DFT results

tetragonal Na5CuN2 (I4/mmm, #139) by HSE06 (remark: doubtful: it includes the strain energy of another functional's geometry) -> ΔE_mix vs. Pm-3m Cu3N and Pm-3m Na3N -95.08 meV per atom